DFT results

| crystal | space group | system | theory | remark | result |
|---|---|---|---|---|---|
| gas-phase dissociation SiMe2(NHSiMe3) → SiMe(NHSiMe3) + CH3 | - | - | CCSD(T)//ωB97X-D3(BJ) | not checked against measurements | bond dissociation energy (BDE) at 0 K 2.10 eV |
| monoclinic Ga2O3 | - | Ga–Al defect pair (Ga_i–Al_Ga), defect charge +1, Ga site with coordination number 4, local symmetry Cs | r²SCAN | the structure may be metastable in r2SCAN | interatomic distance d_Al–O from the defect Al, averaged over 3 adjacent O atoms 1.740 Å; total spin magnetic moment 0 μB |
| Pca2_1 HfO2:Ce (6.25% of cation sites) with the dopants placed in successive adjacent cation planes perpendicular to the polar phase's c axis | - | stress-free Hf30Ce2O64 supercell, uniform polarization switching with interchange of the polar and nonpolar layers | LDA | not checked against measurements | relative energy of the reversed state (initial state = 0, dopants not redistributed) -1.0 meV per formula unit; c-axis spontaneous polarization, half the polarization change on switching 54.0 μC/cm² |
| Li (single atom) / free-standing pristine 1L 1T-HfSe2 | - | at the relaxed adatom position | r2SCAN+rVV10 | this method missed its lab check | atom-to-midplane distance of the sheet 2.78 Å |
| gas-phase dissociative ionization e⁻ + SiH3(OSiMe3) → SiH3 + OSiMe3⁺ (rearranged) + 2 e⁻ | - | - | ωB97M-V//ωB97X-D3(BJ) | not checked against measurements | thermodynamic threshold energy at 0 K 11.45 eV |
| amorphous InGaZnO4 with a low mass density of 4.75 g cm⁻³ | - | In atom (bonded to 5 O; 3.41 Å from the defect) at an O vacancy holding one H (charge +1; as H on metal; the missing O was bonded to 2 Ga and 1 Zn; nearest metals Zn at 2.0 Å, Ga at 2.5 Å, Ga at 3.3 Å, In at 3.6 Å and In at 3.7 Å) | r²SCAN | not checked against measurements; a learned potential made the glass; includes a lasting rearrangement of the glass; without the cell's charged background, about 0.2 eV higher per unit of positive charge; with the core hole its sign may differ | initial-state In 1s core-level binding energy shift relative to the In average in the defect-free film -0.29 eV; initial-state In 1s core-level binding energy shift relative to the same atom in the defect-free structure -0.20 eV |
| non-polar orthorhombic (Pbcn) HfO2 with Sn on 3.12% of the cation sites and uncompensated vacancies on 3.12% of the O sites | - | relaxed lattice parameters and positions (zero stress), one Hf31SnO62 SQS, no configurational averaging | LDA | not checked against measurements | energy relative to the polar o-phase (Pca2_1) 118.7 meV per formula unit |
| amorphous SiO2 with a methylated surface, used as a model of SiOCH, having 2.8 Si-CH3 and 1.4 OH per square nanometer | - | isopropanol adsorbed, in-plane cell area 1.45 nm² | r2SCAN+rVV10 | not checked against measurements; one patch of a glass that a learned potential made; the slab may have a lower form | non-dissociative adsorption energy (negative if bound) -0.84 eV |
| hydroxylated monoclinic HfO2(-111) surface (2.3 terminal OH/nm², 2.3 bridging OH/nm²) | - | surface O atom (bonded to 3 Hf, and to Si of the adsorbate; 1.2 Å below the adsorbate-free surface's top heavy atom) beside reacted SiH3Cl (split into SiH3 (on Hf and O) and Cl (on Hf)), at a coverage of 0.76/nm² | HSE06 ΔSCF on r2SCAN+rVV10 geometries | its lab check passed, but had no case like this; other products may be lower | oxygen 1s ionisation energy referred to the adsorbate-free surface's vacuum level after calibration against a single measured line 535.75 eV; O 1s chemical shift referenced to the substrate's own O 1s line 0.56 eV |
| Ruddlesden-Popper Sr3Sn2O7 | - | stress-free | PBEsol | not checked against measurements | energy relative to 2 perovskite SrSnO3 + 1 rock-salt SrO -143.5 meV per formula unit |
| antipolar Pbca phase of Hf0.5Zr0.5O2 with 6.25% Si substitution on the cation sublattice | - | epitaxially strained to the (111) plane of the polar phase at 0% biaxial strain, in its own lowest-energy orientation, single Hf15Zr15Si2O64 SQS | r2SCAN+rVV10 | - | mean Bader charge on Si atoms 3.27 e; mean Bader charge on Hf atoms 2.73 e; mean Bader charge on Zr atoms 2.69 e; mean Bader charge on O atoms -1.37 e |
| gaseous SnH3(NEt2) | - | name: (diethylamido)trihydridotin | binary-encounter-Bethe (BEB) theory on Hartree-Fock orbitals with an ωB97M-V threshold | not checked against measurements | Maxwell-averaged electron ionisation rate coefficient ⟨σv⟩ at T_e = 2 eV 6e-16 m³/s; Maxwell-averaged electron ionisation rate coefficient ⟨σv⟩ at T_e = 3 eV 4.1e-15 m³/s; Maxwell-averaged electron ionisation rate coefficient ⟨σv⟩ at T_e = 5 eV 2.5e-14 m³/s; Maxwell-averaged electron ionisation rate coefficient ⟨σv⟩ at T_e = 10 eV 1.3e-13 m³/s |
| *CH3CH2CH3 → *CH3CH2CH2 + *H on Al3Ti(110) (Al-terminated) | - | - | RPBE//rev-vdW-DF2 | the reactant is unbound in this method, so this means little | activation energy (E_a) relative to the adsorbed reactant state 1.90 eV |
| one W adatom on free-standing monolayer h-BN with a four-atom hole (one N and its three neighbours) whose 6 rim atoms are replaced by O | - | - | r2SCAN+rVV10 | this method missed its lab check | −ΔE_ads at the most stable site, relative to the free atom 0.45 eV; ΔE_TS for atom permeation, referenced to the gas-phase atom 1.02 eV; energy at the most stable site relative to bulk W 7.91 eV; transition-state energy for passing through the sheet, relative to bulk W 9.38 eV; most favorable site energy, adatom on the perfect sheet as reference -0.10 eV; energy change from an adatom on the pristine sheet to the transition state for crossing the sheet 1.36 eV |
| TS(MoOF4 + CH3OH → Mo(CH3O)(OH)F4, gas-phase addition) | - | on the singlet surface | ωB97X-V | - | breaking H–O bond length 1.28 Å; breaking-bond H-O MBO 0.35; length of the forming Mo–O bond 2.03 Å; Mayer bond order (MBO) of the Mo–O bond being formed 0.72; length of the forming H–O bond 1.17 Å; Mayer bond order (MBO) of the H–O bond being formed 0.53 |
| the product complex of the gas-phase protolysis Ir(C2H4)2Cp + CH3OH → Ir(C2H4)2(CH3O) + CpH | - | singlet | ωB97M-V//ωB97X-D3(BJ) | not checked against measurements | enthalpy at 298 K with respect to the infinitely separated reactants 95.5 kJ/mol |
| bare (101) surface of anatase TiO2 | - | Cl atom (in Cl3MoO; bonded to Mo; Cl-Mo 2.29 Å) of reacted MoOCl4 (split into Cl3MoO (on O and Ti) and Cl (on Ti)), at a coverage of 0.86/nm² | PBEsol ΔSCF on r2SCAN+rVV10 geometries | its lab check passed, but had no case like this; other products may be lower | chlorine 2p3/2 ionisation energy referred to the adsorbate-free surface's vacuum level after calibration against a single measured line 204.15 eV |
| a-InGaZnO (In:Ga:Zn = 2:1:2) | - | Zn atom (bonded to 4 O; 3.23 Å from the defect) at an O vacancy holding one H (charge +1; as H on metal; the missing O was bonded to 1 In and 2 Ga; nearest metals Ga at 2.1 Å, Ga at 2.4 Å, In at 2.7 Å, Zn at 3.2 Å and Zn at 3.2 Å) | HSE06 on r2SCAN geometries | such values missed their lab check; a learned potential made the glass | ⁶⁷Zn NMR quadrupolar coupling parameter C_Q -22.1 MHz |
| rutile TiO2/HfO2 (101) superlattice | - | 1 and 1 cation planes in turn, stress-free, space group Pc, the ideal rutile cell's axes, single domain at 0 K and fixed strain | PBEsol | the same calculation in r2SCAN+rVV10 missed its lab check; the cell is polar, so this may be a frozen ferroelectric's response; undoped rutile TiO2 comes out much too soft | mean static relative permittivity 43.3; out-of-plane static dielectric constant 51.7; static dielectric tensor component ε_aa 37.2; static permittivity ε_b 43.3; c-axis static κ 49.5 |
| AlN | P6_3mc, #186 | wurtzite phase, under uniaxial tensile stress in the [0001] direction | r²SCAN | - | elastic modulus E in the small-strain limit 346 GPa |
| gaseous MoH(CO)2 | - | name: dicarbonylhydridomolybdenum | ωB97M-V//ωB97X-D3(BJ) | a ground state's spin is unsure | cation relaxation energy (E_relaxed − E_neutral geometry) -0.48 eV; change in anion energy upon geometry optimization from the neutral structure -0.33 eV |
| an antiparallel bilayer of ZrSe2 midway between AbC AcB and AbC BaC stacking | - | under a vertical pressure of 1 GPa, sites lettered from the bottom, anions in capitals | HSE06-D3(BJ) on r2SCAN+rVV10 geometries | not checked against measurements; sensitive to the layer spacing, which this method didn't relax | relative stacking energy (enthalpy) with AbC AcB set to zero 27.34 meV per unit cell |
| Gd-doped tetragonal (P42/nmc) Hf0.5Zr0.5O2 with Gd on 12.5% of cation sites and compensating vacancies on 3.12% of O sites | - | epitaxially strained to the (001) plane of the polar phase at 0% biaxial strain, in its own lowest-energy orientation, single Hf14Zr14Gd4O62 SQS | r2SCAN+rVV10 | the tetragonal cell is distorted, and is tetragonal only on average | effective coordination number of gadolinium 7.4; average first-shell bond length of Gd 2.354 Å; effective coordination number of hafnium 6.6; average first-shell bond length of Hf 2.135 Å; effective coordination number of zirconium 6.8; average first-shell bond length of Zr 2.166 Å |
| bare (0001)-oriented cobalt surface | - | ordered monolayer of the phosphonic acid C8H19O3P (R-PO(OH)2 → RPO3H* + ½ H2, R = octyl), molecules packed at 3.17 per nm², 1 to a cell | optB88-vdW on rev-vdW-DF2 geometries | not checked against measurements | average reaction energy per adsorbate (uncoated surface and gas as reference, negative = favourable) -2.59 eV |